| Crystal | Symmetry | Functional | Result | experimental value |
|---|---|---|---|---|
| tetragonal Li$_{2}$TaNbOs$_{2}$Si$_{2}$ | P$\bar{4}$m2 | DFT (r2SCAN) | in-plane (ab) electron effective mass 0.34 m₀; electron mass parallel to the c-axis 0.32 m₀ | - |
| rhombohedral KSmTe$_{2}$ | R$\bar{3}$m | r2SCAN+rVV10 | in-plane (ab) electron effective mass 0.41 m₀; electron mass parallel to the c-axis 0.71 m₀ | - |
| rhombohedral Ag$_{3}$NSeO$_{3}$ | R3c | DFT (r2SCAN) | in-plane (ab) electron effective mass 0.43 m₀; electron mass parallel to the c-axis 0.58 m₀ | - |
| monoclinic PuTaO$_{4}$ | P2/c | DFT (r2SCAN) | m$_{e}$* at 16° from [101] 5.2 m₀; m$_{e}$* at 18° from [10$\bar{1}$] 18 m₀; electron mass parallel to the b-axis 38 m₀ | - |
| trigonal Ba$_{3}$As$_{2}$S$_{8}$ | P$\bar{3}$m1 | r2SCAN+rVV10 | in-plane (ab) electron effective mass 0.34 m₀; electron mass parallel to the c-axis 0.73 m₀ | - |
| trigonal Rb$_{3}$Pb$_{2}$PaO$_{6}$ | P$\bar{3}$m1 | DFT (r2SCAN) | in-plane (ab) electron effective mass 1.3 m₀; electron mass parallel to the c-axis 7.5 m₀ | - |
| Ca2TeI2 | R-3m | r2SCAN+rVV10 | in-plane (ab) electron effective mass 0.48 m₀ | - |
| β-silicon nitride | - | DFT (r2SCAN) | in-plane (ab) electron effective mass 1.5 m₀; electron mass parallel to the c-axis 0.22 m₀ | Si3N4 (amorphous): electron mass = 0.5 m_e (film, approximate value) |
| monoclinic FrNiO$_{2}$ | C2/m | r2SCAN+U | electron effective mass at 2° from the normal to the ab plane 4.7 m₀ | - |
| monoclinic Cu$_{2}$SiTe$_{3}$ | Cc | r2SCAN+rVV10 | m$_{e}$* at 2° from [101] 0.22 m₀; m$_{e}$* at 2° from [10$\bar{1}$] 0.40 m₀; electron mass parallel to the b-axis 0.56 m₀ | - |
| triclinic zinc molybdate | P$\bar{1}$ | DFT (r2SCAN) | electron mass 10° off the a-axis 3.4 m₀; electron effective mass at 28° from the normal to the ab plane 4.8 m₀; effective electron mass along a direction 28° from [010] 16 m₀ | - |
| monoclinic C$_{4}$N$_{5}$S$_{3}$Cl$_{3}$ | P2$_{1}$/m | r2SCAN+rVV10 | effective mass of electrons in the [101] direction 1.5 m₀; electron mass parallel to the b-axis 4.7 m₀ | - |
| LuVO4 | P4/nbm | DFT (r2SCAN) | in-plane (ab) electron effective mass 2.2 m₀; electron mass parallel to the c-axis 1.3 m₀ | - |
| tetragonal RbTl(SH)$_{2}$ | I4/m | DFT (r2SCAN) | in-plane (ab) electron effective mass 0.36 m₀; electron mass parallel to the c-axis 0.27 m₀ | - |
| monoclinic La$_{4}$PtN$_{2}$Te$_{2}$ | C2/m | r2SCAN+rVV10 | effective mass m$_{n}$* for electrons 10° away from the c axis 0.66 m₀; electron mass parallel to the b-axis 0.81 m₀; electron effective mass at 10° from the normal to the bc plane 1.6 m₀ | - |
| monoclinic Ce$_{4}$Mn$_{4}$O$_{11}$ | Pm | r2SCAN+U | electron effective mass at 13° from the normal to the ab plane 0.47 m₀; electron mass 13° off the a-axis 1.0 m₀ | - |